{"compound": "Te on S's site beside a vacancy of S across the layer in free-standing monolayer 2H-MoS2", "method": "r2SCAN+rVV10 + SOC", "remark": "such values missed their lab check", "E(1+/0) - E_VBM [eV]": -0.26, "donor ionization energy (1+/0) [eV]": 1.99, "vacuum-referenced (+1/0) charge transition level [eV]": -6.39, "acceptor ionization energy (0/1−) [eV]": 1.52, "E_CBM - E(0/1−) [eV]": 0.21, "vacuum-referenced (0/-1) charge transition level [eV]": -4.61}
{"compound": "thermal MoBr₄–SiH₃CH₃ ALD cycle for MoSi₂ on the Mo/Si-terminated (110) face of tetragonal MoSi₂", "system": "doses: 10 Pa for 2 s then 100 Pa for 10 s, with 5 s purges", "method": "a mean-field microkinetic model on r2SCAN+rVV10//rev-vdW-DF2 (worse than guessing on published processes)", "remark": "this model missed its lab check; growth from the precursor alone may be false; saturation is unsure, as dense layers rebuild the surface; no growth of MoSi2, with solid C favoured; that may be false, as this functional puts deposition too far uphill", "net Mo growth per cycle at 100 °C [atoms/nm²]": 0.00, "net Si growth per cycle at 100 °C [atoms/nm²]": 0.00, "net Mo growth per cycle at 200 °C [atoms/nm²]": 0.00, "net Si growth per cycle at 200 °C [atoms/nm²]": 0.00, "net Mo growth per cycle at 300 °C [atoms/nm²]": 0.00, "net Si growth per cycle at 300 °C [atoms/nm²]": 0.00}
{"compound": "perovskite SrHfO3 with 1 W for Hf and 1 Sr vacancy in 8 formula units", "system": "lowest arrangement found, stress-free, space group P1", "method": "DFT (PBEsol)", "remark": "not checked against measurements", "lowest optical phonon frequency at q = 0 (39-atom cell, no non-analytic correction) [cm^-1]": 62, "ω_max(Γ) (optical modes, 39-atom cell, no LO-TO splitting) [cm^-1]": 849}
{"compound": "Ru substituting for Al at the coincidence interface of NiAl(110) with Ru(0001)", "system": "A = 0.93 nm² per solute, coincidence lattice of 8:15 surface meshes, azimuthal rotation 30°, Ru strained by -0.2% and -2.2%", "method": "r2SCAN meta-GGA", "remark": "not checked against measurements; an idealized interface, with no sites tried inside the Ru", "min E_seg vs. substitutional solute in bulk NiAl (E_seg < 0: segregation favored) [eV]": -0.27}
{"compound": "cubic HfN", "space_group": "Fm3̄m", "system": "one P atom captured by the N monovacancy, phosphorus with 6 Hf in its first coordination shell", "method": "r2SCAN meta-GGA", "remark": "not checked against measurements; the small cell strains the interstitial, raising its energy", "binding energy of interstitial phosphorus to the vacancy excluding ZPE (positive for attraction) [eV]": 5.82, "interstitial P–vacancy binding energy including zero-point energy (positive = attractive) [eV]": 5.82}
{"compound": "diamond cubic Si", "space_group": "Fd-3m", "system": "Bi on Si's site next to Se on Si's site, charge 0, spin 1/2, about C3v symmetry, nucleus: Si with 4 Si at 2.36 Å, 4.45 Å from the atom with the most spin, mean of 3 alike", "method": "r2SCAN on HSE06 geometries", "remark": "probably depends on the cell's size; the isotropic part lacks core polarization", "isotropic hyperfine constant a(²⁹Si) [MHz]": -13.3, "²⁹Si anisotropic HFCC A_aniso (A∥ = A_iso + 2A_aniso) [MHz]": 0.12}
{"compound": "clean Ir(111)", "system": "ordered monolayer of the phosphonic acid C2H7O3P (R-PO(OH)2 → RPO3H* + ½ H2, R = ethyl), 1-molecule cell, 3.93 molecules/nm²", "method": "rev-vdW-DF2", "remark": "this kind of calculation missed its lab check", "molecular layer thickness, taken as the vertical distance from the uncoated surface's top atom to the layer's top atom, H not counted [angstrom]": 4.5}
{"compound": "α-Al2O3", "space_group": "R-3c", "system": "La on Al's site next to Zr on Al's site, charge +2, spin 1/2, about C1 symmetry, nucleus: O with 4 Al at 1.85 to 1.97 Å, 2.58 Å from the atom with the most spin", "method": "HSE06 hybrid DFT", "p-orbital spin population in the atom's PAW sphere [electrons]": 0.023}
{"compound": "rutile SnO₂", "system": "fluorine substitutional on oxygen complexed with a gallium substitutional on tin, charge +1, spin 1/2, about Cs symmetry, nucleus: O with 1 Ga at 1.97 Å and 2 Sn at 2.09 to 2.10 Å, 2.77 Å from the atom with the most spin, mean of 2 alike", "method": "r2SCAN on HSE06 geometries", "remark": "in a test radical the isotropic part was over 25% off the all-electron value", "Fermi contact hyperfine coupling a_iso of ¹⁷O [MHz]": -6.97, "anisotropic ¹⁷O hyperfine coupling constant b (A∥ = a + 2b) [MHz]": -9.14}
{"compound": "Si(CH₃)(OH)₂–OSi(OH)₃ + H₂PO₄⁻(aq) (Si–O cleavage, low-k SiCOH cluster model)", "system": "3 additional explicit water molecules, 1 M etchant, associative mechanism", "method": "ωB97M-V/SMD//B3LYP-D4", "remark": "this method missed its lab check", "contribution of the gas-phase electronic energy to Δ‡G at T = 25 °C [kJ mol⁻¹]": 127.9, "continuum solvation term of the activation Gibbs energy ΔG‡ at 25 °C [kJ mol⁻¹]": -38.7, "zero-point correction to the Gibbs free energy barrier at 25 °C [kJ mol⁻¹]": -9.0, "ΔH‡_thermal (25 °C, excl. ZPE) [kJ mol⁻¹]": -0.8, "−TΔS contribution to ΔG‡ at 25 °C [kJ mol⁻¹]": 2.5}
{"compound": "TiSi2", "space_group": "Cmcm", "system": "interstitial Co", "method": "optB86b-vdW on r2SCAN geometries", "remark": "not checked against measurements", "heat of solution of Co from bulk cobalt [eV]": -0.35}
{"compound": "reaction Hf(N(CH3)2)3(Cp)* → Hf(CH3NCH2)(N(CH3)2)2(Cp)* + H* on Si-terminated HfSi(210) (axes b < c < a)", "method": "RPBE//rev-vdW-DF2", "remark": "this method puts whole depositions too far uphill", "surface reaction energy ΔE, each adsorbate in its own cell [eV]": 0.26}
{"compound": "pristine GaP(110)", "system": "etch step *PH2 + *PH → *P + PH3(g) (PH3 forming from PH2 and a neighbouring PH; once the site has reacted with 3 HF), 1.25 nm² supercell", "method": "HSE06-D3(BJ)//r2SCAN+rVV10", "remark": "not checked against measurements; the initial surface may have a lower form; the product's form varies between like surfaces", "reaction energy for infinitely separated products [eV]": 1.99, "ΔE (adsorbed products, before desorption) [eV]": 0.49}
{"compound": "amorphous multicomponent oxide with In, Ga and Zn cations in a mole ratio of 1:3:6", "system": "O atom (bonded to 1 Ga and 3 Zn; 3.06 Å from the defect) at interstitial H (charge -1; as a hydroxyl; nearest metals Zn at 2.3 Å, Zn at 2.3 Å, Zn at 2.6 Å, Zn at 2.7 Å and In at 2.8 Å)", "method": "r2SCAN meta-GGA", "remark": "such values missed their lab check; a learned potential made the glass; metals trap two of the electrons, and in HSE06 such forms are almost never as stable as charge +1; the sign means little, as η is near 1", "oxygen-17 quadrupolar coupling C_Q [MHz]": 3.01, "EFG tensor asymmetry": 0.96}
{"compound": "ZrAl3", "space_group": "I4/mmm", "system": "(101) surface, D023 structure, 15.6 Å slab, relaxed in the 1×1 cell, cut between atomic planes 0.49 Å apart, with Al outermost on both sides, on one of the slab's two faces, for the Al atom 1.05 Å below the outermost atom", "method": "r2SCAN meta-GGA", "atomic displacement along the outward surface normal from the bulk-truncated position [angstrom]": -0.04, "in-plane displacement from the bulk position [angstrom]": 0.02, "QTAIM atomic charge [e]": -0.41, "d_min(Al-Al) [angstrom]": 2.8}
{"compound": "N on O's site in a stack of monoclinic HfO2(010) between Mo(110) electrodes", "system": "7.1 Å from the electrode's outer plane at interface 1, in the monoclinic HfO2, at a site bonded to 3 Hf, 9.4×10¹³ per cm²", "method": "LAK", "remark": "one site in one model; not checked against measurements", "defect formation energy at the electrode Fermi level, referenced to N₂ and O₂ molecules [eV]": 3.62}